{"formula": "(110) InN surface", "sg": "F-43m", "case": "14.1 Å thin film", "xc": "PET-OMAD-S (machine-learned potential)", "surface energy γ [J/m2]": 1.45}
{"formula": "CuNi3", "sg": "Pm-3m", "case": "(111) surface, 6.0 Å film", "xc": "MEAM (force field)", "surface energy γ [J/m2]": 1.45}
{"formula": "ZrNbC2", "sg": "R-3m", "case": "(11-20) surface, 8.1 Å film", "xc": "SevenNet-l3i5 (machine-learned potential)", "surface energy γ [J/m2]": 2.67}
{"formula": "(11-20) wurtzite ZnTe surface", "case": "8.7 Å thin film", "xc": "TPSS", "remark": "doubtful: it includes the strain energy of another functional's geometry", "surface energy γ [J/m2]": 0.19, "experiment": "ZnTe (F-43m): surface energy = 0.56 J/m² ((110) face, fracture energy, fracture experiments)"}
{"formula": "delafossite AgInO2", "sg": "R-3m", "case": "(11-20) surface, 4.9 Å film", "xc": "PET-OMat-S (machine-learned potential)", "surface energy γ [J/m2]": 0.84}
{"formula": "(100) HfTiAg surface", "sg": "I4mm", "case": "7.7 Å thin film", "xc": "PET-OMat-S (machine-learned potential)", "surface energy γ [J/m2]": 1.78}
{"formula": "In3PAsSb", "sg": "P3m1", "case": "(11-20) surface, 6.5 Å film", "xc": "PBEsol", "surface energy γ [J/m2]": 0.53}
{"formula": "(10-11) trigonal Te surface", "case": "14.8 Å thin film", "xc": "PBE", "remark": "doubtful: it includes the strain energy of another functional's geometry", "surface energy γ [J/m2]": 0.31}
{"formula": "Ti2WSi6", "sg": "C222", "case": "(001) surface, 19.4 Å film", "xc": "PET-MAD-S 1.6 (machine-learned potential)", "surface energy γ [J/m2]": 1.84}
{"formula": "Ti2IrNiGe2", "sg": "Pmn21", "case": "(100) surface, 7.7 Å film", "xc": "PBEsol", "remark": "doubtful: it includes the strain energy of another functional's geometry", "surface energy γ [J/m2]": 2.21}
{"formula": "(11-20) CdSnMoO₆ surface", "sg": "P312", "case": "10.7 Å thin film", "xc": "PBE", "surface energy γ [J/m2]": 0.73}
{"formula": "(110) Si₃C surface", "sg": "Imm2", "case": "12.9 Å thin film", "xc": "PBEsol", "surface energy γ [J/m2]": 1.51}
{"formula": "(110) chalcopyrite CuGaSe₂ surface", "case": "7.9 Å thin film", "xc": "vdW-DF2", "remark": "doubtful: it includes the strain energy of another functional's geometry", "surface energy γ [J/m2]": 0.38}
{"formula": "(001) TiSi2-type TiGe₂ surface", "case": "4.4 Å thin film", "xc": "revPBE", "remark": "doubtful: it includes the strain energy of another functional's geometry", "surface energy γ [J/m2]": 1.18}
{"formula": "(11-20) CdZnSSe surface", "sg": "P3m1", "case": "8.1 Å thin film", "xc": "PBEsol", "surface energy γ [J/m2]": 0.36}
{"formula": "(100) MgZn₃O₄ surface", "sg": "Imm2", "case": "5.2 Å thin film", "xc": "PBEsol", "surface energy γ [J/m2]": 1.20}